{"compound": "CdCN2 (cadmium cyanamide)", "space_group": "R-3m", "system": "+1.5% uniaxial strain along [11-20]", "method": "DFT-PBEsol", "calculated Eg (direct) [eV]": 2.346}
{"compound": "β-Ga2O3", "space_group": "C2/m", "system": "+1.5% biaxial strain in the (010) plane", "observed": "unstrained Ga2O3 (β, monoclinic, C2/m): smallest direct gap = 4.76 eV", "method": "DFT-HSE06", "calculated Eg (direct) [eV]": 4.022, "elastic strain energy [meV atom⁻¹]": 5.454, "average in-plane stress (σxx + σyy)/2 (tensile > 0) [GPa]": 5.438}